Calculated properties

With HSE06 ΔSCF on r²SCAN+rVV10 geometries, we obtain for a C atom (in C5H7O2; bonded to H and 2 C) of reacted acetylacetone (enol) (split into C5H7O2 (on Hf) and H (on N)) on aminated (001) surface of monoclinic HfO2 with 3.8 bridging NH2 and 3.8 bridging OH groups per nm² (areal coverage of 0.95 per square nanometer) (remark: its lab check passed, but had no case like this; the surface is metastable, as it has a lower form; other products may be lower) a core-level C 1s binding energy (from the vacuum level of the adsorbate-free surface, calibrated to one measured line) of 289.39 eV.
Calculations on a C atom (in C8H11O2Si; bonded to H and 2 C; one of 5 alike) of the adsorbed product of the step Si-H* + SiPh(OMe)3 → Si-SiPh(OMe)2* + MeOH on Si(100)-(2×1):H with H–Si–Si–H dimers (areal coverage of 0.85 per square nanometer) with PBEsol ΔSCF on r²SCAN+rVV10 geometries (remark: its lab check passed, but had no case like this; the product may have lower forms; less sure, as electrons probably drifted into a level that the hole pulls down) yield a core-level C 1s binding energy (from the vacuum level of the adsorbate-free surface, calibrated to one measured line) of 289.31 eV.
With r²SCAN ΔSCF on r²SCAN+rVV10 geometries, we obtain for a C atom (in a molecule with no bond to the surface; bonded to 3 H and C) of intact adsorbed butanal on a-SiO2 functionalized with OH at 4.1 groups/nm² (areal coverage of 0.69 per square nanometer) (remark: its lab check passed, but had no case like this; one small patch, and a learned potential made the glass; the surface is metastable, as it has a lower form; at best metastable, as a reacted form is lower) a core-level C 1s binding energy (from the vacuum level of the adsorbate-free surface, calibrated to one measured line) of 289.93 eV.
Calculations on a C atom (bonded to H and 2 C, and to Ir of the surface) of intact adsorbed acetylacetone (enol) on clean (111) surface of iridium (areal coverage of 0.98 per square nanometer) with PBEsol ΔSCF on r²SCAN+rVV10 geometries (remark: its lab check passed, but had no case like this) yield a core-level C 1s binding energy (from the Fermi level, calibrated to one measured line) of 284.32 eV.